## a-HfO2 with 6.7 F/nm², reaction F* + HfCl4 → Cl* + HfFCl3, 1.19 nm² cell
r2SCAN+rVV10 results
remark: not checked against measurements; one patch of a glass that a learned potential made; the slab has a lower form
reaction energy to the adsorbed products, relative to the separated reactants: -1.79 eV
overall energy change of reaction from isolated reactants to isolated products: 0.05 eV
energy cost of desorbing the volatile by-product: 1.84 eV